Compound & Symmetry & Case & Functional & Ionization energy [eV] \\
\hline
monoclinic WSeS & C2/m, No. 12 & two-dimensional crystal, 3-layer slab & HSE06@PBE & 5.16 \\